Task: estimate the PBEsol, with HSE06's band energies result for hexagonal ordered Ga0.5Al0.5Te (space group P63mc, no. 186) (carriers: electrons).
Answer: electron mobility μ_e along the most favorable axis, from full electron–phonon matrix elements 210 cm² V⁻¹ s⁻¹, in-plane (basal) mobility of electrons in a uniaxial crystal 210 cm² V⁻¹ s⁻¹, mobility of electrons along the unique axis c of a uniaxial crystal 160 cm² V⁻¹ s⁻¹, weighted electron mobility μ(m*_DOS/m_e)^(3/2) 130 cm² V⁻¹ s⁻¹, electron momentum scattering time 38 fs and absolute value of the Seebeck coefficient S at n = 10¹⁸ cm⁻³ (n-type, same model) 410 μV/K